First-principles data

With DFT-r2SCAN, we obtain for Bi₂N₇P₃ [P-42₁m, No. 113] a net magnetic moment of 0.00 μB per atom. Calculations on Ag₂KS₄Sb [I222, No. 23] with r2SCAN+rVV10 yield a net magnetic moment of 0.00 μB per atom. Calculations on InSe₂Ta [P-6m2, No. 187] with DFT-r2SCAN yield a formation energy of -0.75 eV per atom. With DFT-PBEsol, we obtain for IrY₈ [P-3m1, No. 164] a volume of 30.1 Å³ per atom. With DFT-r2SCAN, we obtain for AgZnZr(10-13) [P6₃/mmc, No. 194] a work function of 3.95 eV. Calculations on AsMo₂SnV₃W₁₁(001) [I4mm, No. 107] with DFT-r2SCAN yield a surface energy of 0.55 J/m². Calculations on Ba₅I₂O₉Ru₂ [P6₃/mmc, No. 194] with DFT-HSE06 yield a calculated least direct gap of 2.83 eV. With r2SCAN+D4, we obtain for LaTa2W2O11ClF [P21/m] a density of 6.65 g/cm³, an energy above competing phases of 127 meV/atom and a states at Fermi level of 0.25 per eV per atom.